Computed values

When TlAg3Br6Cl2 in C2/m, monoclinic is calculated with r2SCAN+rVV10, the N(E_F) with SOC is 0.73 per eV per atom. When CoRh6Pt in P4/mmm, tetragonal is calculated with r²SCAN, the maximum ρλ over the transport axes is 11.2 ×10⁻¹⁶ Ω m². We ran r²SCAN on Hf6PdGe2 in P-62m and found that its spectral width of the hyperbolic regime is 0.00 eV and its absorptive part ε_2 of the interband dielectric function averaged from 800 to 2500 nm is 34. When Mg8Sb in I4/mmm, tetragonal is calculated with r²SCAN, the Sb 5s PDOS per atom integrated over occupied states is 1.9, the normalized first moment of the occupied Sb 5s projected density of states about E_F is -9.90 eV, the Sb 5p PDOS per atom integrated over occupied states is 4.7 and the normalized first moment of the occupied Sb 5p projected density of states about E_F is -3.49 eV. When Ni14CuSn in Amm2, orthorhombic is calculated with r²SCAN, the maximum ρλ over the transport axes is 10.9 ×10⁻¹⁶ Ω m² and the current spin polarization is 55 %. We ran r²SCAN on Gd2Pt3InGa4 in Cmc2_1, orthorhombic and found that its nearest-neighbour Pt–Ga distance is 2.55 angstrom, its nearest-neighbour Pt–In distance is 2.69 angstrom, its nearest-neighbour Gd–Pt distance is 2.93 angstrom and its nearest-neighbour Gd–Ga distance is 3.02 angstrom. We ran HSE06 on TlCu2ZrCl8 in P-1, triclinic and found that its theoretical direct band gap is 1.04 eV and its theoretical band gap with SOC is 0.96 eV. We ran r2SCAN+rVV10 on SrCaCu2 in R3m, rhombohedral and found that its ⟨V_Bader⟩(Sr) is 29.1 Å3, its ⟨V_Bader⟩(Ca) is 30.9 Å3 and its ⟨V_Bader⟩(Cu) is 26.6 Å3.